{"compound": "orthorhombic SnSiGe2", "space_group": "No. 31", "system": "(100) surface, hydrogen-terminated film, 8.2 Å thick", "method": "GGA-PBEsol", "nucleus-to-nucleus film thickness excluding hydrogen atoms [Å]": 6.300, "smallest separation between two non-hydrogen atoms [Å]": 2.383}
{"compound": "tetragonal magnesium acetylide", "space_group": "No. 139", "system": "(001) surface, film 16.9 angstroms in thickness", "method": "GGA-PBEsol", "remark": "doubtful: the cells may differ in a second way, such as a distortion that only some of them made, so their differences needn't come from the stated change", "ionization energy [eV]": 6.57}
{"compound": "trigonal W2STe3", "space_group": "No. 156", "system": "Sb incorporated on the S sublattice, substituted fraction x = 1/4", "method": "LDA", "remark": "doubtful: it includes the strain energy of another functional's geometry", "substitution energy [eV]": 2.36}
{"compound": "cubic cesium iodide", "space_group": "No. 225", "experiment": "CsI (Pm-3m): formation enthalpy -346.6 kJ/mol (298 K)", "method": "PBE+D3(BJ)", "remark": "doubtful: it includes the strain energy of another functional's geometry", "enthalpy of formation [eV/atom]": -1.80}
{"compound": "rhombohedral PbCdTe2", "space_group": "No. 166", "system": "(11-20) surface, film 6.7 angstroms in thickness", "method": "LDA", "electron work function [eV]": 4.78}
{"compound": "trigonal In2AlSb2As", "space_group": "No. 156", "system": "(11-20) surface, film 6.6 angstroms in thickness", "method": "GGA-PBE", "remark": "doubtful: it includes the strain energy of another functional's geometry", "γ_surf [J m-2]": 0.47}
{"compound": "ZrO2", "space_group": "Pca21", "system": "(100) surface, 10.6 Å film", "method": "AM05", "ionization energy [eV]": 6.80}
{"compound": "tetragonal hafnium oxide", "space_group": "No. 137", "system": "Ti incorporated on the Hf sublattice, biaxial ε_∥ = +0.5% on (001), doping level 1/8", "method": "GGA-PBEsol", "a [Å]": 3.570, "c-axis lattice parameter [Å]": 5.021, "average distance from the impurity site to the 4 nearest atoms [Å]": 1.882, "per-atom volume change ΔV/V_0 [%]": -1.936}
{"compound": "triclinic MgZnBr3Cl", "space_group": "No. 2", "method": "LDA", "average electron effective mass [m₀]": 0.33}
{"compound": "monoclinic Cd6SSe5", "space_group": "No. 8", "system": "neutral Cd monovacancy (site 2 of 6), 24-atom simulation cell, with respect to the elemental phases", "method": "r²SCAN+D3(BJ)", "remark": "doubtful: it includes the strain energy of another functional's geometry", "E_form [eV]": 4.13}
{"compound": "monoclinic In6P3Sb2As", "space_group": "No. 8", "system": "(010) surface, film 19.5 angstroms in thickness", "method": "PW91", "electron affinity χ [eV]": 4.21}
{"compound": "rhombohedral SnBiSbTe4", "space_group": "No. 160", "system": "two-dimensional crystal, 1 monolayer", "method": "LDA", "average electron effective mass [m₀]": 0.10}